According to r2SCAN meta-GGA, TiFe<sub>4</sub>As<sub>2</sub> (space group P4<sub>2</sub>/mnm, tetragonal) has a volume per atom of 13.6 Å³/atom.

According to DFT (PBE), Rb8EuTe5 (space group I-4) has a maximum local magnetic moment of 6.92 μB, a magnetization of 0.11 T and an energetic preference for ferromagnetism over the lowest-lying alternative ordering of 0.0 meV per magnetic atom.

At the r2SCAN+rVV10 level, EuO(OH) (space group R3m) shows a formation energy of -2.36 eV per atom.

At the r2SCAN meta-GGA level, BaFe<sub>2</sub>O<sub>4</sub> (space group P6<sub>3</sub>22, hexagonal) shows a formation energy of -2.15 eV per atom.

At the r2SCAN+rVV10 level, ordered La<sub>2</sub>SnBr<sub>0.5</sub>Cl<sub>1.5</sub> (space group P3m1, trigonal) (gap: HSE06, wavelength: 589, thickness: 500) shows a calculated Kane energy E<sub>P</sub> of the lowest direct interband transition of 0.39 eV.

According to r2SCAN meta-GGA, CsCl-type UAs has a maximum local magnetic moment of 2.59 μB, a magnetization of 0.78 T, an unsigned degree of spin polarisation at E<sub>F</sub> of 70 % and an energetic preference for ferromagnetism over the lowest-lying alternative ordering of 197 meV per magnetic atom. Experiment gives UAs (Fm-3m) an ordered moment of 2.25 μB (for U, low-temperature ordered state).

At the r2SCAN meta-GGA level, CrB-type ThRh shows a net magnetization of 0.00 Bohr magnetons per atom.

At the r2SCANh level, Li<sub>4</sub>Ba<sub>3</sub>Ti<sub>2</sub>N<sub>6</sub> (space group C2/m, monoclinic) shows a calculated band-gap energy of 2.24 eV.

At the r2SCAN+rVV10 level, CsBe<sub>2</sub>H<sub>3</sub>Cl<sub>2</sub> (space group P321, trigonal) shows a net magnetization of 0.00 Bohr magnetons per atom.

According to r2SCAN meta-GGA, ReCoSi (space group Imma, orthorhombic) has an incompressibility of 326 GPa.

At the r2SCAN meta-GGA level, SOCl<sub>2</sub>·H<sub>2</sub>O (space group P2<sub>1</sub>, monoclinic) shows a theoretical density of 1.80 g/cm³, a formation energy with respect to competing phases of 47 meV atom⁻¹ and an energy of cohesion of 3.08 eV per atom.

At the HSE06 hybrid DFT level, AgReO4 (space group I41/amd) shows a calculated direct gap E<sub>g</sub>^dir of 4.40 eV.